GeO8Si3 (C2), -2.4% (100) biaxial strain by PBEsol => E(ε) − E(0) 3.009 meV per atom, ⟨σ∥⟩ (tension positive) -1.000 GPa
TaTi4C5 (R-3m), +3% uniaxial strain along [0001], other dimensions held by GFN1-xTB (tight binding) => E(ε) − E(0) 11.01 meV per atom, longitudinal stress in uniaxial tension (+) or compression (−) 12.42 GPa
rock-salt ScN (Fm-3m), +2% biaxial strain in the (001) plane by SevenNet-l3i5 (machine-learned potential) => E(ε) − E(0) 11.00 meV per atom, ⟨σ∥⟩ (tension positive) 7.298 GPa
berndtite (S2Sn) (P-3m1), ε_[1-100] = -1.2%, uniaxial by PBE+D3 => E(ε) − E(0) 1.196 meV per atom, longitudinal stress in uniaxial tension (+) or compression (−) -1.370 GPa
Mg2O5Zn3 (R3m), ε_[0001] = -2%, uniaxial by rigid-ion Morse (force field) => E(ε) − E(0) 2.404 meV per atom, longitudinal stress in uniaxial tension (+) or compression (−) -3.167 GPa
GeO4Sn (P2_1/c), +0.75% (100) biaxial strain by rigid-ion Morse (force field) => E(ε) − E(0) 1.657 meV per atom, ⟨σ∥⟩ (tension positive) 3.309 GPa
Au4Ru (R-3m), +1.5% biaxial strain parallel to (0001), zero out-of-plane strain by SevenNet-0 (machine-learned potential) => E(ε) − E(0) 7.315 meV per atom, ⟨σ∥⟩ (tension positive) 4.274 GPa
BaCaO6Ti2 (Pmm2), +4.5% axial strain along [010] at fixed cross-section by PBE => E(ε) − E(0) 17.33 meV per atom, longitudinal stress in uniaxial tension (+) or compression (−) 9.283 GPa
Co5Ni (P2/m), +1.5% biaxial strain parallel to (001), zero out-of-plane strain by CHGNet 0.3.0 (machine-learned potential) => E(ε) − E(0) 4.684 meV per atom, ⟨σ∥⟩ (tension positive) 4.943 GPa
Sn7Si (P3m1), -0.75% biaxial strain in the (0001) plane by r2SCAN => E(ε) − E(0) 1.276 meV per atom, ⟨σ∥⟩ (tension positive) -0.827 GPa
LuNbS6, freestanding sheet, uniaxially strained in-plane by -1.5%, normal to a shortest lattice vector by PBEsol => E(ε) − E(0) 1.756 meV per atom, σ2D (uniaxial, tensile positive) -1.595 N/m
Co3Fe2Ni3 (P-4m2), -0.5% (001) biaxial strain by MEAM (force field) => E(ε) − E(0) 0.474 meV per atom, ⟨σ∥⟩ (tension positive) -1.358 GPa